| crystal | space group | system | expt. | functional | computed band gap [eV] |
|---|---|---|---|---|---|
| NbW | Cmm2 | - | - | WC | 0.00 |
| GeC2P4 | Pn-3m | - | - | HSE12s | 0.00 |
| ZnO | R3m | on the lattice of MgO | unstrained ZnO (phase not stated): band gap 3.25 eV (host of activated phosphor) | HSE06 hybrid DFT | 2.48 |
| Hf2TeOH2Br2 | Pm | - | - | GW (G₀W₀@r2SCAN) | 2.40 |